Calculated properties

When a Si₂O≡Si• centre near the interface of SiO2 on Si0.75Ge0.25(001) pseudomorphically strained to Si (0.7 Å into the Si0.75Ge0.25 from interface 2, total charge 0, reaction: Si• + HF → Si-F + H) is calculated with LC-ωPBE (remark: one path at one site in one model; not checked against measurements), the reaction energy from isolated reactants to isolated products is 0.18 eV.

When trivalent Si center back-bonded to two N atoms and one O atom near the Si(001)/Si2N2O interface (3.5 Å into the amorphous Si2N2O from interface 1, total charge 0, reaction: Si• + HF → Si-F + H) is calculated with HSE06 (remark: one path at one site in one model; an end point may not be fully relaxed; not checked against measurements), the reaction energy from isolated reactants to isolated products is -0.65 eV.

When a Si dangling bond bonded to two Si atoms and one Ge atom near the interface of a HfO2/SiO2 gate stack on strained Si0.5Ge0.5(001), Si0.5Ge0.5 at the in-plane lattice constant of Si (0.6 Å into the Si0.5Ge0.5 from interface 4, the lower (001) face of Si0.5Ge0.5 against SiO2, total charge 0, reaction: Si• + H2 → Si-H + H) is calculated with LC-ωPBE (remark: one path at one site in one model; the same calculation in HSE06 missed its lab check), the reaction energy from isolated reactants to isolated products is 1.07 eV.

When a Si dangling bond (backed by three Si, a model of the Pb1 centre) near the interface of SiO2 on Si(001) (model 2) (1.1 Å into the Si from interface 2, total charge 0, reaction: Si• + H2 → Si-H + H) is calculated with LC-ωPBE (remark: one path at one site in one model; the same calculation in HSE06 missed its lab check), the reaction energy from isolated reactants to isolated products is 1.11 eV.

We ran HSE06 on a near-interface Si dangling bond with three Si back-bonds at HfO2/Si(001) (0.7 Å into the Si from interface 2, the lower (001) face of Si against HfO2, total charge 0, reaction: Si• + H2 → Si-H + H) (remark: one path at one site in one model; the bonds that change differ from those named; this method missed its lab check) and found that its reaction energy from isolated reactants to isolated products is 1.11 eV.

We ran r2SCAN+rVV10 on an As dangling bond (backed by one As, one Ga and one In) near the interface of Al2O3 on As-terminated In0.5Ga0.5As(001) (1.4 Å into the In0.5Ga0.5As from interface 2, the lower As-terminated (001) face of In0.5Ga0.5As against Al2O3, total charge 0, reaction: As• + HF → As-F + H) (remark: one path at one site in one model; not checked against measurements) and found that its reaction energy from isolated reactants to isolated products is 1.81 eV.

We ran RPBE on a C dangling bond with three Si back bonds near the interface of SiO2 on 4H-SiC{0001} polar faces (0.8 Å into the 4H-SiC from interface 2, the C face, (000-1), of 4H-SiC against SiO2, total charge 0, reaction: C• + HCl → C-Cl + H) (remark: one path at one site in one model; not checked against measurements) and found that its reaction energy from isolated reactants to isolated products is 3.47 eV.